With DFT-r2SCAN, we obtain for A15 Nb3Ge (-1% biaxial strain in the (110) plane) a calculated density of 8.655 g/cc, a mean nearest-neighbor separation of 2.620 Å, a minimum first-shell distance around Nb of 2.538 Å, a maximum first-shell Nb–neighbour separation r_max of 3.189 Å and a lattice strain Δd/d0 of the (110) planes of 1.086 %. Experiment gives unstrained Nb3Ge (β-W type, Pm-3n) a density of 8.47 g/cm³ (X-ray density).

With DFT-PBEsol, we obtain for WZrC2 [R-3m] a calculated density of 11.00 g/cc, a mean nearest-neighbor separation of 2.218 Å, a lattice parameter a of 3.169 Å, a c of 15.57 Å and a Zr-site bond length averaged over the 6 nearest neighbours of 2.298 Å.

Calculations on AlIn3N4 [P-6m2] with PBE+D3(BJ) yield a calculated density of 4.794 g/cc, a mean nearest-neighbor separation of 2.013 Å, a lattice parameter a of 3.484 Å, a c of 14.09 Å and an In-site bond length averaged over the 3 nearest neighbours of 2.014 Å.

With DFT-r2SCAN, we obtain for TiZrSr2O6 [Fm-3m] a calculated density of 5.209 g/cc, a mean nearest-neighbor separation of 2.146 Å, a lattice parameter a of 8.058 Å and a Sr-site bond length averaged over the 8 nearest neighbours of 2.850 Å.